Calculated properties

Ga6P3SbAs2 (space group Cm) by MACE-MPA-0 (machine-learned potential) -> ΔHf -0.33 eV/atom